compound  case  functional  remark  result
conversion of Ni(CH$_{3}$CH(CH$_{3}$)NCHCNCH(CH$_{3}$)CH$_{3}$) to Ni plus CH$_{3}$CH(CH$_{3}$)NCHCNCH(CH$_{3}$)CH$_{3}$ (all adsorbed) on a NiSi$_{2}$(111) slab terminated by Si atoms  -  rev-vdW-DF2  this method missed its lab check; no saddle, as the path falls straight to the products  energy of the proposed path's top above the adsorbed reactant 0.50 eV
surface dissociation of SiO* to O* + Si* on Ru(0001) precovered by silicon (15.7 atoms nm⁻²)  simulation cell of 1.02 nm² in the surface plane  r2SCAN+rVV10//rev-vdW-DF2  the same calculation in rev-vdW-DF2 missed its lab check on clean surfaces' barriers; the layer is metastable; a lower path, on which other bonds change too, may exist; no saddle was found on the path  energy of the proposed path's top above the adsorbed reactant 0.83 eV; energy of the proposed path's top above the separately adsorbed products 0.75 eV; energy of the proposed path's top relative to the gas-phase reactant -2.46 eV; energy of the proposed path's top less that on the clean surface, both relative to the gas 0.11 eV
the reaction O2* → 2 O* on Si-terminated NbSi2(10-12)  -  RPBE//rev-vdW-DF2  it probably has a faster way to split; no saddle, as the path falls straight to the products  energy of the proposed path's top above the adsorbed reactant 0.04 eV; energy of the proposed path's top relative to the gas-phase reactant -1.93 eV
elementary step AlH(CH$_{3}$)$_{2}$F* → Al(CH$_{3}$)$_{2}$F* + H* on the Al termination of RuAl(100) at 13.0 nm⁻² F precoverage  simulation cell of 1.07 nm² in the surface plane  r2SCAN+rVV10//rev-vdW-DF2  the same calculation in rev-vdW-DF2 missed its lab check on clean surfaces' barriers; the surface itself rearranges; the layer rearranges into a higher form than its reference, and a lower one may exist; no saddle, and the path may rise further  energy of the proposed path's top above the adsorbed reactant 0.79 eV
reaction Ti(CH2)(CH3)Cp2* → Ti(CH3)Cp2* + CH2* on Al-terminated Al3Ti(110)  -  r2SCAN+rVV10//rev-vdW-DF2  the same calculation in rev-vdW-DF2 missed its lab check; may include the slab's own magnetism; no saddle was found on the path  energy of the proposed path's top above the adsorbed reactant 0.53 eV
reaction Ti(N(CH3)2)3(Cp)* → Ti(N(CH3)2)3* + (Cp)* on Al-terminated γ-TiAl(110)  -  optB88-vdW//rev-vdW-DF2  the same calculation in rev-vdW-DF2 missed its lab check; no saddle, and the path may rise further  energy of the proposed path's top above the adsorbed reactant 0.64 eV; energy of the proposed path's top relative to the gas-phase reactant -0.55 eV
dissociation of adsorbed SiCl$_{2}$N(CH$_{3}$)$_{2}$ into adsorbed N(CH$_{3}$)$_{2}$ and SiCl$_{2}$ on Si-terminated hexagonal MoSi$_{2}$(10$\bar{1}$1)  -  r2SCAN+rVV10//rev-vdW-DF2  the same calculation in rev-vdW-DF2 missed its lab check; no saddle was found on the path  energy of the proposed path's top above the adsorbed reactant 0.53 eV
reaction Rh(CH2CHCH2)* → Rh* + CH2CHCH2* on Si-terminated MnP-type RhSi(011) (axes b < a < c)  -  RPBE//rev-vdW-DF2  no saddle was found on the path  energy of the proposed path's top above the adsorbed reactant 1.18 eV
elementary step SiH$_{2}$N(C(CH$_{3}$)(NCH$_{3}$))(CH$_{3}$)* → SiH$_{2}$* + Me-amd* over Ni-terminated δ-Ni$_{2}$Si(100) in the b < a < c setting  Me-amd: N,N'-dimethylacetamidinate  optB88-vdW//rev-vdW-DF2  the same calculation in rev-vdW-DF2 missed its lab check; no saddle was found on the path  energy of the proposed path's top above the adsorbed reactant 0.44 eV
O$_{3}$* dissociation to O$_{2}$* + O* on O/Ir(111) with an initial coverage of 5.8 O atoms/nm²  simulation cell of 1.03 nm² in the surface plane  optB88-vdW//rev-vdW-DF2  the same calculation in rev-vdW-DF2 missed its lab check on clean surfaces' barriers; an adsorbed state may be short-lived; it may split as it lands; no saddle was found on the path  energy of the proposed path's top above the adsorbed reactant 0.00 eV
CH$_{3}$CH$_{2}$NHCH$_{3}$* → CH$_{3}$CHNHCH$_{3}$* + H* on Ni/Si-terminated NiSi(111)  -  rev-vdW-DF2  this method missed its lab check; a much lower path may exist; no saddle was found on the path  energy of the proposed path's top above the adsorbed reactant 1.27 eV; energy of the proposed path's top relative to the gas-phase reactant -0.30 eV
AlH$_{2}$(ads) → AlH(ads) + H(ads) on the Mo(110) surface  -  rev-vdW-DF2  this method missed its lab check; no saddle, as the path falls straight to the products; the top lies below the separated reactants or products  energy of the proposed path's top above the adsorbed reactant -0.04 eV
the reaction MoHCp2* → MoH(Cp)* + (Cp)* on Mo/N-terminated β-Mo2N(001)  -  r2SCAN+rVV10//rev-vdW-DF2  the same calculation in rev-vdW-DF2 missed its lab check; no saddle, as the path falls straight to the products; the top lies below the separated reactants or products  energy of the proposed path's top above the adsorbed reactant -0.03 eV
reaction Co(Me-amd)* → Co* + Me-amd* on Si-terminated CoSi2(111)  Me-amd: N,N'-dimethylacetamidinate  optB88-vdW//rev-vdW-DF2  the same calculation in rev-vdW-DF2 missed its lab check; no saddle was found on the path  energy of the proposed path's top above the adsorbed reactant 1.00 eV
Si$_{3}$H$_{8}$* → SiH$_{3}$SiHSiH$_{3}$* + H* on Co/Si-terminated CoSi(100)  -  rev-vdW-DF2  this method missed its lab check; an adsorbate has partly split; it probably has a faster way to split; no saddle was found on the path  energy of the proposed path's top above the adsorbed reactant 0.29 eV
Al(C$_{2}$H$_{5}$)$_{2}$(ads) → Al(C$_{2}$H$_{5}$)(ads) + C$_{2}$H$_{5}$(ads) on Al$_{3}$Ta(110) with Al termination  -  r2SCAN+rVV10//rev-vdW-DF2  the same calculation in rev-vdW-DF2 missed its lab check; no saddle was found on the path; the top lies below the separated reactants or products  energy of the proposed path's top above the adsorbed reactant 0.09 eV